Relaxed structures from a DFT study of interstitial Li in Al4Sb3As (P-43m)

They can include metastable forms and reference structures, such as a clean host or a free molecule. Learned potentials proposed many of the starting structures, and made any amorphous part.

A periodic cell (Al24As6LiSb18, charge +1), relaxed in r2SCAN+rVV10:
49
Lattice="-6.0351 -6.0351 6.0351 -6.0351 6.0351 6.0351 -6.0351 0 -12.0703" pbc="T T T"
Al -7.491 1.457 -7.511
As -6.001 0.037 -6.092
Sb -9.064 -3.011 -6.049
Sb -9.053 3.015 -6.046
Al -10.685 -4.64 -4.669
Al -7.428 -1.392 -4.67
Al -10.632 1.439 -4.615
Al -4.581 1.46 -4.605
Sb -3.021 -0.006 -3.05
Sb -12.065 -3.011 -3.048
Li -9.053 -3.039 -3.039
Sb -6.043 -3.008 -3.038
Sb -9.05 -0.01 -3.04
Sb -12.067 3.018 -3.043
Al -4.592 -1.431 -1.459
Al -7.47 1.44 -1.459
Al -13.521 1.459 -1.473
Al -10.617 4.585 -1.477
Al -10.677 -1.39 -1.415
Sb -9.046 -3.008 -0.032
As -12.101 0.037 0.012
As -6.027 0.009 -0.016
Sb -9.052 3.017 -0.033
Al -13.519 -1.452 1.43
Al -7.465 -1.436 1.42
Al -4.581 1.447 1.434
Al -10.611 1.458 1.432
Al -7.485 4.571 1.431
Sb -12.074 -3.017 2.999
Sb -6.035 -3.018 2.997
Sb -15.084 0.019 2.996
Sb -9.053 -0.008 2.99
Sb -3.015 -0.008 3
Sb -6.035 3.009 2.995
Al -7.491 -4.584 4.555
Al -10.604 -1.466 4.566
Al -4.605 -1.433 4.571
Al -13.451 1.397 4.628
Al -7.488 1.45 4.559
Al -4.579 4.569 4.558
Sb -9.042 -3.026 6.026
As -12.03 -0.034 6.049
As -6.043 0.013 6.007
Sb -9.062 3.014 6
As -6.068 5.994 5.979
Al -7.475 -1.432 7.444
Al -10.605 1.454 7.477
Al -7.499 4.57 7.459
Sb -9.043 -0.008 9.039

A periodic cell (Al24As6LiSb18, charge -1), relaxed in r2SCAN+rVV10 with forces of up to 0.12 eV/Å left:
49
Lattice="-6.0351 -6.0351 6.0351 -6.0351 6.0351 6.0351 -6.0351 0 -12.0703" pbc="T T T"
Sb -9.02 -0.028 -9.045
Al -7.454 1.495 -7.517
As -5.973 0.092 -6.097
Sb -9.069 -3.009 -5.995
Sb -9.031 3.003 -6.024
Al -10.706 -4.665 -4.685
Al -7.386 -1.397 -4.692
Al -13.489 -1.431 -4.601
Al -10.607 1.423 -4.592
Sb -12.014 -3.01 -3.05
Sb -3.027 -0.014 -3.059
Li -9.031 -3.043 -3.033
Sb -6.068 -3.011 -3.014
Sb -9.044 -0.053 -3.024
Sb -15.052 -0.01 -2.999
Sb -12.05 3.014 -3.034
Al -4.589 -1.437 -1.457
Al -7.472 1.424 -1.464
Al -10.602 4.593 -1.472
Al -10.691 -1.414 -1.359
Al -13.521 1.508 -1.43
Sb -8.998 -3.008 -0.044
As -6.005 0.003 -0.011
As -12.103 0.086 0.039
Sb -9.047 3.005 -0.034
Al -10.592 -4.527 1.413
Al -13.505 -1.443 1.446
Al -7.439 -1.435 1.435
Al -4.564 1.407 1.452
Al -10.625 1.494 1.458
Al -7.476 4.536 1.46
Sb -12.065 -3.02 3.013
Sb -6.026 -3.045 3.014
Sb -15.075 0.044 3.003
Sb -9.056 -0.023 2.987
Sb -6.029 2.972 3.011
Al -4.566 4.532 4.549
Al -7.48 -4.648 4.567
Al -10.558 -1.504 4.595
Al -4.593 -1.445 4.586
Al -7.488 1.411 4.574
Al -13.413 1.369 4.663
As -6.033 0.002 6.02
Sb -9.084 2.982 6.009
As -6.069 5.914 5.962
Sb -9.003 -3.057 6.055
As -12.006 -0.119 6.077
Al -10.607 1.39 7.489
Al -7.514 4.534 7.455

A periodic cell (Al48As12LiSb36, charge +1), relaxed in r2SCAN+rVV10:
97
Lattice="6.0351 12.0703 6.0351 6.0351 6.0351 -12.0703 -6.0351 12.0703 -6.0351" pbc="T T T"
Sb 0.004 15.094 -15.084
Al 1.439 16.665 -13.508
Sb 3.017 9.06 -12.067
As 0.001 12.076 -12.07
Sb 3.015 15.095 -12.074
As -0.006 18.105 -12.065
Sb 3.018 21.127 -12.077
Al 4.586 10.637 -10.632
Al 1.447 13.522 -10.626
Al 4.582 16.646 -10.61
Al -1.455 16.654 -10.621
Al 1.439 19.549 -10.626
Al 4.597 22.704 -10.624
Sb 3.018 6.044 -9.052
Sb -0.003 9.056 -9.055
Sb 6.039 9.057 -9.055
Sb -3.016 12.079 -9.053
Sb 3.016 12.073 -9.056
Sb -0.002 15.088 -9.055
Sb 3.021 18.116 -9.059
Sb 6.034 21.131 -9.052
Sb 3.023 24.142 -9.054
Sb 6.04 15.084 -9.05
Al 4.588 7.479 -7.475
Al 1.45 10.619 -7.49
Al -1.44 13.515 -7.482
Al 4.57 13.532 -7.488
Al 1.459 16.653 -7.5
Al 7.478 16.663 -7.481
Al 4.589 19.559 -7.481
Al 1.45 22.7 -7.482
Al 7.483 22.701 -7.48
Al 4.59 25.593 -7.481
Al 7.426 10.681 -7.428
As 0.036 18.141 -6.071
As 0.001 6.041 -6.035
Sb -3.014 9.059 -6.032
Sb 3.016 9.053 -6.038
As 0.006 12.07 -6.042
As 6 12.106 -6
Sb -3.02 15.091 -6.031
Sb 3.012 15.097 -6.029
Sb 9.048 15.085 -6.042
As 6.034 18.109 -6.034
Sb 3.022 21.134 -6.04
Al 1.444 7.487 -4.589
Al -1.437 10.629 -4.598
Al 4.57 10.618 -4.577
Al -4.646 13.464 -4.645
Al 1.445 13.514 -4.597
Al 7.49 13.534 -4.57
Al 10.608 16.646 -4.579
Al -1.393 16.715 -4.646
Al 4.588 16.664 -4.586
Al 1.466 19.569 -4.581
Al 7.481 19.558 -4.588
Al 4.59 22.701 -4.588
Sb 0.005 3.025 -3.019
Sb -3.017 6.037 -3.018
Sb 3.015 6.038 -3.02
Sb -0.003 9.059 -3.02
Sb 6.042 9.062 -3.024
Sb -3.016 12.08 -3.018
Sb 3.012 12.081 -3.015
Li -3.019 15.074 -3.018
Sb -0.006 15.091 -3.019
Sb 6.032 15.099 -3.014
Sb -3.018 18.1 -3.02
Sb 3.017 18.107 -3.013
Sb -0.007 21.12 -3.023
Al -1.454 7.491 -1.454
Al 4.583 7.497 -1.466
Al 1.461 10.611 -1.454
Al 1.457 22.681 -1.463
Al 1.44 4.602 -1.449
Al -1.39 13.465 -1.39
Al 4.59 13.524 -1.446
Al 1.447 16.669 -1.439
Al 7.484 16.666 -1.445
Al -1.44 19.552 -1.441
Al 4.589 19.558 -1.446
As -0.005 6.043 -0.006
Sb 3.022 9.049 0.003
As 0.036 12.04 0.035
As 6.037 12.074 -0.002
Sb 3.019 15.095 -0.002
Sb 9.051 15.09 -0.003
As 0.005 18.113 0.005
Al 1.44 7.483 1.438
Al 4.59 10.627 1.442
Al 7.483 13.523 1.445
Al 4.59 16.665 1.447
Al 1.463 13.533 1.462
Al 1.454 19.561 1.453
Sb 3.018 12.064 3.017
Al 4.573 13.533 4.573
As 6 12.038 6

A periodic cell (Al24As6LiSb18, charge +1), relaxed in r2SCAN+rVV10:
49
Lattice="-6.0351 -6.0351 6.0351 -6.0351 6.0351 6.0351 -6.0351 0 -12.0703" pbc="T T T"
Al -7.481 1.445 -7.484
Sb -9.09 -2.983 -6.091
Sb -9.06 3.011 -6.052
As -6.043 0.008 -6.024
Al -10.64 -4.588 -4.59
Al -7.482 -1.438 -4.585
Al -10.615 1.443 -4.598
Al -4.584 1.445 -4.584
Sb -12.076 -3.016 -3.017
Sb -5.977 -2.983 -2.979
Sb -9.053 0.003 -3.014
Sb -3.006 0.005 -3.023
Sb -12.064 3.02 -3.039
Al -10.605 -1.466 -1.459
Al -13.525 1.448 -1.506
Al -7.471 1.444 -1.451
Al -4.541 -1.394 -1.393
Al -10.67 4.546 -1.394
Sb -9.05 -3.018 0.006
As -12.068 0.002 0.001
As -6.04 0.013 0.013
Sb -9.027 3.022 -0.001
Al -13.52 -1.503 1.45
Al -7.474 -1.45 1.446
Al -1.446 -1.441 1.438
Al -10.561 1.449 1.458
Li -13.569 1.501 1.499
Al -4.587 1.458 1.452
Al -7.468 4.592 1.452
Sb -12.054 -3.023 3.027
Sb -6.04 -3.026 3.015
Sb -9.038 -0.019 3.031
Sb -3.009 0.005 3.009
Sb -6.033 3.02 3.02
Sb -15.124 -0.054 3.055
Al -4.637 -1.395 4.546
Al -7.481 -4.584 4.595
Al -10.619 -1.448 4.6
Al -13.51 1.444 4.608
Al -7.478 1.455 4.586
Al -4.595 4.59 4.59
As -6.035 -6.032 6.033
Sb -9.053 -3.021 6.036
As -12.065 0.001 6.037
As -6.044 0.011 6.042
Sb -9.047 3.011 6.042
Al -7.482 -1.454 7.472
Al -10.623 1.449 7.481
Sb -9.063 -0.02 9.038

A periodic cell (Al24As6LiSb18, charge +1), relaxed in HSE06:
49
Lattice="-6.0351 -6.0351 6.0351 -6.0351 6.0351 6.0351 -6.0351 0 -12.0703" pbc="T T T"
Al -7.494 1.46 -7.514
As -6.001 0.036 -6.092
Sb -9.064 -3.011 -6.049
Sb -9.053 3.015 -6.046
Al -10.681 -4.638 -4.666
Al -7.431 -1.395 -4.666
Al -10.628 1.442 -4.612
Al -4.577 1.463 -4.601
Sb -3.021 -0.006 -3.05
Sb -12.064 -3.011 -3.048
Li -9.053 -3.039 -3.039
Sb -6.042 -3.008 -3.038
Sb -9.05 -0.009 -3.04
Sb -12.067 3.018 -3.043
Al -4.589 -1.434 -1.463
Al -7.473 1.443 -1.463
Al -13.524 1.462 -1.476
Al -10.614 4.582 -1.481
Al -10.674 -1.393 -1.419
Sb -9.046 -3.008 -0.032
As -12.101 0.037 0.012
As -6.027 0.009 -0.016
Sb -9.052 3.018 -0.034
Al -13.522 -1.455 1.434
Al -7.468 -1.439 1.424
Al -4.578 1.45 1.438
Al -10.607 1.46 1.436
Al -7.488 4.568 1.434
Sb -12.074 -3.017 2.999
Sb -6.035 -3.018 2.997
Sb -15.084 0.02 2.996
Sb -9.053 -0.008 2.99
Sb -3.015 -0.008 3
Sb -6.035 3.009 2.995
Al -7.495 -4.581 4.552
Al -10.601 -1.469 4.563
Al -4.602 -1.436 4.568
Al -13.454 1.399 4.625
Al -7.491 1.453 4.555
Al -4.576 4.566 4.554
Sb -9.042 -3.025 6.026
As -12.03 -0.034 6.049
As -6.043 0.013 6.006
Sb -9.062 3.014 6
As -6.068 5.994 5.979
Al -7.478 -1.435 7.447
Al -10.602 1.457 7.48
Al -7.502 4.567 7.463
Sb -9.043 -0.007 9.039

A periodic cell (Al24As6LiSb18, net moment 1 μB), relaxed in HSE06:
49
Lattice="-6.0351 -6.0351 6.0351 -6.0351 6.0351 6.0351 -6.0351 0 -12.0703" pbc="T T T"
Al -7.482 1.482 -7.518
As -5.999 0.06 -6.094
Sb -9.07 -3.004 -6.04
Sb -9.052 3.016 -6.044
Al -10.689 -4.643 -4.677
Al -7.418 -1.402 -4.675
Al -10.623 1.44 -4.607
Al -4.575 1.488 -4.613
Sb -12.051 -3.009 -3.055
Sb -3.027 -0.002 -3.06
Li -9.053 -3.036 -3.039
Sb -6.052 -3.007 -3.027
Sb -15.073 -0.001 -3.024
Sb -9.053 -0.024 -3.038
Sb -12.065 3.02 -3.046
Al -4.588 -1.427 -1.464
Al -7.479 1.439 -1.471
Al -13.527 1.486 -1.463
Al -10.616 4.583 -1.478
Al -10.686 -1.405 -1.403
Sb -9.032 -3.006 -0.042
As -6.022 0.012 -0.018
As -12.106 0.06 0.018
Sb -9.051 3.016 -0.037
Al -13.521 -1.454 1.433
Al -7.464 -1.431 1.425
Al -4.575 1.438 1.44
Al -10.621 1.483 1.438
Al -7.487 4.561 1.443
Sb -12.074 -3.013 3.002
Sb -6.037 -3.02 2.997
Sb -15.088 0.024 2.994
Sb -9.06 -0.005 2.982
Sb -3.005 -0.008 3.005
Sb -6.037 3.001 2.997
Al -4.577 4.561 4.544
Al -7.496 -4.601 4.551
Al -10.586 -1.473 4.57
Al -4.603 -1.431 4.565
Al -13.449 1.391 4.631
Al -7.495 1.44 4.556
Sb -9.033 -3.03 6.031
As -6.043 0.012 6.008
Sb -9.073 3.008 6
As -6.072 5.973 5.967
As -12.028 -0.061 6.053
Al -7.477 -1.428 7.454
Al -10.609 1.436 7.477
Al -7.511 4.562 7.456

A periodic cell (Al24As6LiSb18, charge +1), relaxed in DD-RSH-CAM:
49
Lattice="-6.0351 -6.0351 6.0351 -6.0351 6.0351 6.0351 -6.0351 0 -12.0703" pbc="T T T"
Al -7.493 1.459 -7.513
As -6.001 0.036 -6.092
Sb -9.064 -3.011 -6.049
Sb -9.053 3.015 -6.046
Al -10.682 -4.638 -4.667
Al -7.43 -1.394 -4.667
Al -10.629 1.441 -4.613
Al -4.578 1.462 -4.602
Sb -3.021 -0.006 -3.05
Sb -12.064 -3.011 -3.048
Li -9.053 -3.039 -3.039
Sb -6.042 -3.008 -3.038
Sb -9.05 -0.009 -3.04
Sb -12.067 3.018 -3.043
Al -4.589 -1.433 -1.462
Al -7.473 1.442 -1.462
Al -13.524 1.461 -1.475
Al -10.615 4.583 -1.48
Al -10.675 -1.392 -1.418
Sb -9.046 -3.008 -0.032
As -12.101 0.037 0.012
As -6.027 0.009 -0.016
Sb -9.052 3.018 -0.034
Al -13.521 -1.454 1.433
Al -7.467 -1.438 1.423
Al -4.578 1.449 1.437
Al -10.608 1.46 1.435
Al -7.487 4.568 1.434
Sb -12.074 -3.017 2.999
Sb -6.035 -3.018 2.997
Sb -15.084 0.02 2.996
Sb -9.053 -0.008 2.99
Sb -3.015 -0.008 3
Sb -6.035 3.009 2.995
Al -7.494 -4.582 4.553
Al -10.601 -1.468 4.564
Al -4.603 -1.435 4.569
Al -13.453 1.398 4.626
Al -7.491 1.452 4.556
Al -4.577 4.567 4.555
Sb -9.042 -3.025 6.026
As -12.03 -0.034 6.049
As -6.043 0.013 6.006
Sb -9.062 3.014 6
As -6.068 5.994 5.979
Al -7.477 -1.435 7.447
Al -10.603 1.456 7.479
Al -7.501 4.567 7.462
Sb -9.043 -0.007 9.039

A periodic cell (Al24As6LiSb18, net moment 1 μB), relaxed in DD-RSH-CAM:
49
Lattice="-6.0351 -6.0351 6.0351 -6.0351 6.0351 6.0351 -6.0351 0 -12.0703" pbc="T T T"
Al -7.481 1.482 -7.517
As -5.999 0.06 -6.094
Sb -9.07 -3.004 -6.04
Sb -9.052 3.016 -6.044
Al -10.69 -4.644 -4.677
Al -7.417 -1.402 -4.676
Al -10.623 1.439 -4.608
Al -4.576 1.488 -4.614
Sb -12.051 -3.009 -3.055
Sb -3.027 -0.002 -3.06
Li -9.053 -3.036 -3.039
Sb -6.052 -3.007 -3.027
Sb -15.073 -0.001 -3.024
Sb -9.053 -0.024 -3.038
Sb -12.065 3.02 -3.046
Al -4.589 -1.426 -1.463
Al -7.478 1.438 -1.47
Al -13.526 1.486 -1.463
Al -10.617 4.584 -1.477
Al -10.687 -1.404 -1.402
Sb -9.032 -3.006 -0.042
As -6.022 0.012 -0.018
As -12.106 0.06 0.018
Sb -9.051 3.016 -0.037
Al -13.52 -1.454 1.433
Al -7.463 -1.43 1.424
Al -4.576 1.438 1.439
Al -10.622 1.482 1.437
Al -7.486 4.562 1.443
Sb -12.074 -3.013 3.002
Sb -6.037 -3.02 2.997
Sb -15.088 0.023 2.994
Sb -9.06 -0.005 2.982
Sb -3.005 -0.008 3.005
Sb -6.037 3.001 2.997
Al -4.578 4.562 4.545
Al -7.495 -4.601 4.552
Al -10.587 -1.472 4.571
Al -4.603 -1.43 4.566
Al -13.448 1.39 4.632
Al -7.494 1.439 4.557
Sb -9.033 -3.03 6.031
As -6.043 0.012 6.008
Sb -9.073 3.008 6
As -6.072 5.973 5.967
As -12.028 -0.061 6.053
Al -7.476 -1.427 7.453
Al -10.61 1.436 7.477
Al -7.511 4.563 7.455
